First-principles data

hydroxylated m-ZrO₂(1̄11), OH_br density = 4.5 nm⁻² (br = bridging), reaction O-H* + ZrCp(NMe2)3 → O-Zr(NMe2)3* + CpH (first ligand exchange), in-plane supercell area 1.33 nm² | RPBE//r2SCAN+rVV10 (remark: r2SCAN+rVV10 missed its lab check on barriers; a higher saddle may lie on the way; the saddle covers only a later part of the step) | reaction barrier referenced to the starting point of the path 0.12 eV | E_TS − E(separated reactants) 1.09 eV | reverse activation energy from the adsorbed products 1.00 eV | energetic span δE, max(E_j − E_i) with state j after state i, desorption included 1.26 eV
polar orthorhombic ZrO₂ (space group Pca2_1) with 6.25% of the cations replaced by La and 3.12% by W, zero stress, one Zr₂₉La₂WO₆₄ special quasirandom structure (SQS) | PBEsol (remark: not checked against measurements) | isotropic aggregate bulk modulus, (K_V + K_R)/2 191 GPa | G_VRH 93 GPa
a-InGaZnO₄ (low density, 5.24 g/cc), Zn atom (with a share of the trapped electrons; neighbours O at 1.93 and 1.96 Å; nearest metal In at 2.60 Å; 1.67 Å from the defect) at an O vacancy (charge 0; the missing O was bonded to 1 In, 1 Ga and 1 Zn; nearest metals Zn at 1.7 Å, In at 1.7 Å, Ga at 2.8 Å, In at 3.1 Å and Ga at 3.3 Å) | LAK ΔSCF on r2SCAN geometries (remark: not checked against measurements; a learned potential made the glass) | E_B(Zn 2p) − ⟨E_B(Zn 2p, defect-free film)⟩ 0.19 eV
Si-Si scission by H2O(l) (Si model cluster: Si(SiH₃)(OH)₂-SiH₃), adduct-free direct route in pure H₂O, 3 explicit waters in addition to the reactants | ωB97M-V/C-PCM//B3LYP-D4 (remark: this method missed its lab check) | Gibbs free energy barrier at 25 °C (largest rise from the reactants or any preceding minimum) 93.7 kJ mol⁻¹ | log10 of the reaction rate per bond in 1/s from the Eyring equation for pure water at 25 °C -3.6
Si(100)-(2×1):H with one H per dimer atom, reaction Si-H* + SiCl4 → Si-SiCl3* + HCl, 1.18 nm² periodic slab, gas held at 10 Pa | transition-state theory on HSE06-D3(BJ)//r2SCAN+rVV10 (remark: r2SCAN+rVV10 missed its lab check on sticking probabilities; an upper limit; other bonds change too; with estimated vibrations) | log10(r_net / s⁻¹) per site at 150 °C, competing reactions neglected -18.1 | log10(r_net / s⁻¹) per site at 250 °C, competing reactions neglected -14.6 | log10(r_net / s⁻¹) per site at 350 °C, competing reactions neglected -12.2 | log10(r_net / s⁻¹) per site at 450 °C, competing reactions neglected -10.4
W_S in free-standing monolayer 2H-WS₂ | r2SCAN+rVV10 | q at E_F = E_VBM + E_g/2 0.00 e
Al(acac) adsorbed on Ru(10-15), acac: acetylacetonate | rev-vdW-DF2 | q_ads (Bader) 0.50 e | change in work function due to adsorption of one adsorbate per 1.35 nm² -0.54 eV | highest harmonic vibrational frequency of the adsorbate 3068 cm^-1
amorphous silicon oxycarbide with 9% C and no H (modelled as Si42C10O64), one N2 molecule, at one cell's bottleneck, in a ring of 12 Si, 1 C and 11 O atoms, centred 2.82 Å from the nearest atom of the undisturbed glass, closest contact N to O 2.90 Å | r2SCAN+rVV10 (remark: not checked against measurements; the glass is a bond-switching model; for the intact gas, which may also react with the glass; the top is approximate, as no saddle converged) | gas permeation barrier, taken as the maximum insertion energy along the easiest path through the glass with respect to the free gas -0.11 eV | migration energy E_m (deepest site to the peak of the lowest-barrier path across the glass) 0.17 eV | zero-point contribution to the permeation barrier 0.03 eV